α-cristobalite SiO2(101) with 4.9 single silanols per nm², band of the Si-O stretch of O bonded to Hf and Si (mixed with the Hf-O stretch of O bonded to Hf and Si; one mode per cell) at the reacting site before the step O-HfCl3* + MeOH → O-HfCl2(OMe)* + HCl (earlier: HfCl4 binds at O-H and loses Cl as HCl), 1.6 nm² cell
functional: r²SCAN+rVV10
mean length of the stretching bonds: 1.620 Å
Cartesian force constant between the bond's two atoms (along the bond): 23.5 eV/Å²
share of the named motion in the band: 54 %

hydrogen-covered 2×1 silicon (001) surface, band of the Si-B stretch of BH2 bonded to two Si (mixed with the wag of BH2 bonded to two Si; the higher in wavenumber of 2 such; one mode per cell) at the reacting site after the step BH3(g) + H* → BH2* + H2(g) (at a surface Si atom), 2.4 nm² cell
functional: rev-vdW-DF2
remark: other bonds also changed, which the equation doesn't show; the product may have lower forms
mean length of the stretching bonds: 1.937 Å